Calculated properties

According to HSE06, interstitial H defect near the a-SiO2/β-Ga2O3 interface with (010) orientation (z = 1.6 Å into a-SiO2 (z = 0 at interface 2), nearest bonded atoms 1 O at q = +1 and 1 Ga at q = -1) (remark: one site in one model; the H stays a proton, with its electrons on the stack's own atoms; this method missed its lab check) has an isotropic HFCC (69Ga) of the atom with the largest spin population, charge state 0 of 3280.0 MHz. According to HSE06, an As dangling bond (backed by two Ga and one In) with added OH near the interface of Al2O3 on In0.5Ga0.5As(110) (depth 1.0 Å in In0.5Ga0.5As, interface 2 = lower (110) In0.5Ga0.5As face meeting Al2O3) (remark: one site in one model; the passivant also bonds to other atoms; this method missed its lab check) has an isotropic HFCC (69Ga) of the atom with the largest spin population, charge state -1 of 1635.6 MHz.